Calculated properties

* a stack of SiO2 on Si0.75Ge0.25(001) strained to Si, interface 2: HSE06 (remark: one small model of the interface; the alloy is an ordered stand-in; this method missed its lab check) energy by which the VBM of amorphous SiO2 lies below the VBM of Si0.75Ge0.25 4.38 eV, conduction band offset (CBO) of amorphous SiO2 relative to Si0.75Ge0.25, positive if the amorphous SiO2 CBM is higher 2.17 eV
* gas-phase abstraction Pt(acac)2 + OH → Pt(CH3C(O)CHC(CH2)O)(acac) + H2O, acac: acetylacetonate: PBE0-D3(BJ)//ωB97X-D3(BJ) (remark: the same calculation in ωB97M-V missed its lab check on activation energies) activation enthalpy at 298 K relative to the separated reactants on the doublet surface -19.8 kJ/mol
* Si(100)-(2×1), with one H on each dimer atom, reaction Si-H* + BuSH → Si-SBu* + H2 (BuSH = butanethiol), 1.18 nm² cell: optB88-vdW//r2SCAN+rVV10 (remark: not checked against measurements) ΔEr for forming the adsorbed products from the non-interacting reactants -0.88 eV, overall reaction energy, separated reactants to separated products -0.88 eV
* B-doped antipolar orthorhombic Pbca HfO2 with 12.5% B on the cation sites and 3.12% charge-compensating O vacancies on the O sites, no applied stress, one SQS realization with cell contents Hf28B4O62: PBEsol (remark: not checked against measurements) calculated band gap (counting any defect levels) 3.85 eV